Simulation summary

[DD-r²SCAN] InGaZnO4 (space group P2/m), vacancy of In, with its cations ordered, in its lowest form at each charge (remark: the supercell may bias an open shell's anisotropy; not checked against measurements): slope of the formation energy with tensile biaxial strain in the (001) plane (charge -2, Fermi level at the valence band top) = -29 meV/%, slope of the formation energy with tensile strain under uniaxial stress along [100] (charge -2, Fermi level at the valence band top) = 14 meV/%
[scalar-relativistic r²SCAN] isolated neutral Si–Hf diatomic system, lowest state found, impact parameter b = 0, vs. Ecm (remark: not checked against measurements; lacks spin-orbit coupling, which matters here): distance of closest approach (at 1 eV) = 1.799 Å, distance of closest approach (at 3 eV) = 1.714 Å, distance of closest approach (at 10 eV) = 1.534 Å, distance of closest approach (at 30 eV) = 1.301 Å, distance of closest approach (at 100 eV) = 1.035 Å
[r²SCAN+rVV10] a free-standing (100) film of 8 cation layers cut from anatase (I41/amd) TiO2, 2×1 cell, with 2 NH3 taken up on each face per 72 Å² cell (remark: not checked against measurements; sensitive to the arrangement of H; the k-mesh can miss a band edge): ionisation energy (mean of both faces) = 6.21 eV, electron affinity (mean of both faces) = 3.36 eV, computed band gap (counting any surface states) = 2.9 eV
[B2GP-PLYP-D3(BJ)//ωB97X-D3(BJ)] gaseous SiFCl, name: chlorofluorosilylene (remark: not checked against measurements): vertical electron affinity = 0.51 eV, anion vertical detachment energy = 0.97 eV
[transition-state theory on rev-vdW-DF2//r²SCAN+rVV10] hydroxylated wurtzite ZnO(0001), with 5.6 bridging OH per nm², reaction O-InMe2* + H2O → O-InMe(OH)* + CH4 (co-reactant's ligand exchange; following O-H* + InMe3 → O-InMe2* + CH4; the grafted In is bonded to one O and one OH of the surface), 1.08 nm² cell (remark: r2SCAN+rVV10 missed its lab check on barriers; the polar slab has an unscreened field): log10 of the rate constant of crossing the barrier in s⁻¹ (from the adsorbed state, 400 °C) = 5.4
[DD-r²SCAN] GaAs, N at the As position (NAs), ground-state structure at each charge state q: relaxation volume (charge 0) = -29.3 Å³, slope of the formation energy with tensile biaxial strain in the (001) plane (charge 0) = 157 meV/%, slope of the formation energy with tensile strain under uniaxial stress along [110] (charge 0) = 77 meV/%
[PBE0-D3(BJ) on r²SCAN+rVV10 geometries] hydrogenated amorphous silicon, with 10% H (modelled as H12Si108), one Ne atom, at one cell's lowest site, centred 2.47 Å from the nearest atom of the undisturbed glass, closest contact Ne to H 2.41 Å (remark: not checked against measurements; a learned potential made the glass; bonds of the glass change): solution energy (from the free gas, negative if bound) = 0.35 eV
[transition-state theory on r²SCAN+rVV10 with PBEsol's prefactor] adsorbed Rh monomer on two Rh monolayers grown pseudomorphically on Ir(111) (remark: not checked against measurements; the program warned about an electronic state; functionals disagree on its spin; the slab's magnetism may be an artefact; the added element's arrangement is assumed): rate per path of hopping in the easiest direction (25 °C) = 2.8e+08 s⁻¹, rate per path of hopping in the easiest direction (100 °C) = 1.8e+09 s⁻¹, rate per path of hopping in the easiest direction (250 °C) = 1.5e+10 s⁻¹, rate per path of hopping in the easiest direction (400 °C) = 4.7e+10 s⁻¹
[PBEsol] interstitial B at the Σ5 (310)[001] symmetric tilt grain boundary in bcc Mo, 1 B per 0.31 nm² of GB, tension ⊥ GB, 0 K, fixed lateral cell, 52-site bicrystal, min. lateral size 5.2 Å, GB–GB distance 13 Å (remark: not checked against measurements; too small to tell from the scatter between runs): change in the ideal tensile strength from the clean boundary's = 6.9 %
[a collision-limit estimate on PBE0-D3(BJ)] gas-phase reaction GaBr3(PH3) → GaBr3 + PH3 (remark: not checked against measurements): log10 of an upper bound on the high-pressure rate constant in s⁻¹ (200 °C) = 9.7, log10 of an upper bound on the high-pressure rate constant in s⁻¹ (300 °C) = 11.0, log10 of an upper bound on the high-pressure rate constant in s⁻¹ (400 °C) = 11.9
[RPBE//rev-vdW-DF2] the reaction CH2CH* → CH2* + CH* on Si/Ti-terminated C54-TiSi2(131) (axes a < b < c): activation barrier from the adsorbed reactant = 1.27 eV
[RPBE ΔSCF on r²SCAN+rVV10 geometries] bare (110) face of NiAl, S atom (bonded to H and C, and to Ni of the surface) of intact adsorbed MeSH, areal coverage of 1.08 per square nanometer (remark: its lab check passed, but had no case like this): core-level S 2p3/2 binding energy (from the Fermi level, calibrated to one measured line) = 163.76 eV